{"formula": "ZrMoN", "sg": "P4/mmm", "xc": "r2SCAN", "ρ [g/cm³]": 8.30, "cohesion energy [eV atom⁻¹]": 6.65, "N(EF) [per eV per atom]": 0.313}
{"formula": "mercury diiodide (HgI₂)", "sg": "P3̄m1, #164", "case": "(202̄1)-oriented surface", "xc": "r2SCAN+rVV10", "remark": "perhaps lowered by a distortion", "surface energy σ [J/m^2]": 0.21}